{"compound": "Na3SiO4", "space_group": "C2", "method": "a learned potential, on a structure that the potential relaxed and DFT didn't", "MLIP-relaxed volume (no DFT relaxation) [A^3/atom]": 13.19, "formation energy from a machine-learning potential on its own relaxed structure without DFT relaxation [eV atom⁻¹]": -2.217, "ML-potential decomposition energy (negative if stable, structure relaxed by the potential and not by DFT) [meV atom⁻¹]": 129}
{"compound": "Be2GeB2O7", "space_group": "P1", "method": "a learned potential, on a structure that the potential relaxed and DFT didn't", "MLIP-relaxed volume (no DFT relaxation) [A^3/atom]": 9.60, "formation energy from a machine-learning potential on its own relaxed structure without DFT relaxation [eV atom⁻¹]": -2.555, "ML-potential decomposition energy (negative if stable, structure relaxed by the potential and not by DFT) [meV atom⁻¹]": 126}
{"compound": "K₂Tl₂Al₃F₁₃", "space_group": "P2₁/m, monoclinic", "method": "a learned potential, on a structure that the potential relaxed and DFT didn't", "MLIP-relaxed volume (no DFT relaxation) [A^3/atom]": 15.08, "formation energy from a machine-learning potential on its own relaxed structure without DFT relaxation [eV atom⁻¹]": -3.355, "ML-potential decomposition energy (negative if stable, structure relaxed by the potential and not by DFT) [meV atom⁻¹]": 14}
{"compound": "Li₇PO₂", "space_group": "Cm, monoclinic", "method": "a learned potential, on a structure that the potential relaxed and DFT didn't", "MLIP-relaxed volume (no DFT relaxation) [A^3/atom]": 11.22, "formation energy from a machine-learning potential on its own relaxed structure without DFT relaxation [eV atom⁻¹]": -1.508, "ML-potential decomposition energy (negative if stable, structure relaxed by the potential and not by DFT) [meV atom⁻¹]": 71}
{"compound": "Mn2CO3Br2", "space_group": "C2", "method": "a learned potential, on a structure that the potential relaxed and DFT didn't", "MLIP-relaxed volume (no DFT relaxation) [A^3/atom]": 16.90, "formation energy from a machine-learning potential on its own relaxed structure without DFT relaxation [eV atom⁻¹]": -1.602, "ML-potential decomposition energy (negative if stable, structure relaxed by the potential and not by DFT) [meV atom⁻¹]": 75}
{"compound": "Cs2PdI2Cl3", "space_group": "I4/mmm", "method": "a learned potential, on a structure that the potential relaxed and DFT didn't", "MLIP-relaxed volume (no DFT relaxation) [A^3/atom]": 36.15, "formation energy from a machine-learning potential on its own relaxed structure without DFT relaxation [eV atom⁻¹]": -1.286, "ML-potential decomposition energy (negative if stable, structure relaxed by the potential and not by DFT) [meV atom⁻¹]": 64}
{"compound": "LiOsGaGe", "space_group": "F4̄3m, cubic", "method": "a learned potential, on a structure that the potential relaxed and DFT didn't", "MLIP-relaxed volume (no DFT relaxation) [A^3/atom]": 13.81, "formation energy from a machine-learning potential on its own relaxed structure without DFT relaxation [eV atom⁻¹]": -0.101, "ML-potential decomposition energy (negative if stable, structure relaxed by the potential and not by DFT) [meV atom⁻¹]": 157}
{"compound": "Na₅BO₄", "space_group": "I4̄, tetragonal", "method": "a learned potential, on a structure that the potential relaxed and DFT didn't", "MLIP-relaxed volume (no DFT relaxation) [A^3/atom]": 12.02, "formation energy from a machine-learning potential on its own relaxed structure without DFT relaxation [eV atom⁻¹]": -1.821, "ML-potential decomposition energy (negative if stable, structure relaxed by the potential and not by DFT) [meV atom⁻¹]": 166}
{"compound": "La₃CNCl₂", "space_group": "P2/m, monoclinic", "method": "a learned potential, on a structure that the potential relaxed and DFT didn't", "MLIP-relaxed volume (no DFT relaxation) [A^3/atom]": 23.46, "formation energy from a machine-learning potential on its own relaxed structure without DFT relaxation [eV atom⁻¹]": -1.557, "ML-potential decomposition energy (negative if stable, structure relaxed by the potential and not by DFT) [meV atom⁻¹]": 142}
{"compound": "Mg₂Mn₄Fe₅Ge₉", "space_group": "Cmm2, orthorhombic", "method": "a learned potential, on a structure that the potential relaxed and DFT didn't", "MLIP-relaxed volume (no DFT relaxation) [A^3/atom]": 14.01, "formation energy from a machine-learning potential on its own relaxed structure without DFT relaxation [eV atom⁻¹]": -0.108, "ML-potential decomposition energy (negative if stable, structure relaxed by the potential and not by DFT) [meV atom⁻¹]": 47}
{"compound": "Na₂Sn₂TeO₈", "space_group": "C2/m, monoclinic", "method": "a learned potential, on a structure that the potential relaxed and DFT didn't", "MLIP-relaxed volume (no DFT relaxation) [A^3/atom]": 13.54, "formation energy from a machine-learning potential on its own relaxed structure without DFT relaxation [eV atom⁻¹]": -1.729, "ML-potential decomposition energy (negative if stable, structure relaxed by the potential and not by DFT) [meV atom⁻¹]": 93}
{"compound": "MnRuSb", "space_group": "P4/nmm, tetragonal", "method": "a learned potential, on a structure that the potential relaxed and DFT didn't", "MLIP-relaxed volume (no DFT relaxation) [A^3/atom]": 18.12, "formation energy from a machine-learning potential on its own relaxed structure without DFT relaxation [eV atom⁻¹]": -0.214, "ML-potential decomposition energy (negative if stable, structure relaxed by the potential and not by DFT) [meV atom⁻¹]": 11}
{"compound": "Ca₃Sm₂Tc₃O₁₂", "space_group": "P1̄, triclinic", "method": "a learned potential, on a structure that the potential relaxed and DFT didn't", "MLIP-relaxed volume (no DFT relaxation) [A^3/atom]": 12.30, "formation energy from a machine-learning potential on its own relaxed structure without DFT relaxation [eV atom⁻¹]": -2.653, "ML-potential decomposition energy (negative if stable, structure relaxed by the potential and not by DFT) [meV atom⁻¹]": 36}
{"compound": "Y13Rh4Sb9Te4", "space_group": "R3", "method": "a learned potential, on a structure that the potential relaxed and DFT didn't", "MLIP-relaxed volume (no DFT relaxation) [A^3/atom]": 26.97, "formation energy from a machine-learning potential on its own relaxed structure without DFT relaxation [eV atom⁻¹]": -1.302, "ML-potential decomposition energy (negative if stable, structure relaxed by the potential and not by DFT) [meV atom⁻¹]": 45}
{"compound": "PrMn₂As₃O₁₂", "space_group": "P1, triclinic", "method": "a learned potential, on a structure that the potential relaxed and DFT didn't", "MLIP-relaxed volume (no DFT relaxation) [A^3/atom]": 11.14, "formation energy from a machine-learning potential on its own relaxed structure without DFT relaxation [eV atom⁻¹]": -2.015, "ML-potential decomposition energy (negative if stable, structure relaxed by the potential and not by DFT) [meV atom⁻¹]": 45}
{"compound": "Be₂PN₃", "space_group": "Imm2, orthorhombic", "method": "a learned potential, on a structure that the potential relaxed and DFT didn't", "MLIP-relaxed volume (no DFT relaxation) [A^3/atom]": 7.69, "formation energy from a machine-learning potential on its own relaxed structure without DFT relaxation [eV atom⁻¹]": -1.134, "ML-potential decomposition energy (negative if stable, structure relaxed by the potential and not by DFT) [meV atom⁻¹]": 18}